Simulation summary

Q: What does MS-B86bl give for Pt5Ni3 (space group Cmmm) (spins alternating (100) planes) (remark: doubtful: it includes the strain energy of another functional's geometry)?
A: The total energy relative to the FM-initialised calculation is 25.27 meV per Ni atom.

Q: What does PBEsol give for Pt5Ni (space group P4/mmm) (spins alternating (001) planes) (remark: doubtful: differences from other cells or methods may come from unequal k-meshes, smearings or other settings)?
A: The total energy relative to the FM-initialised calculation is -24.84 meV per Ni atom.

Q: What does vdW-DF2 give for GaLa<sub>2</sub>NiO<sub>6</sub> (space group C2/m, monoclinic) (spin polarisation off) (remark: doubtful: it includes the strain energy of another functional's geometry)?
A: The total energy relative to the FM-initialised calculation is 189.4 meV per Ni atom.

Q: What does AM05 give for Ni3Cd (space group I4/mmm) (no spin) (remark: doubtful: it includes the strain energy of another functional's geometry)?
A: The total energy relative to the FM-initialised calculation is 6.89 meV per Ni atom.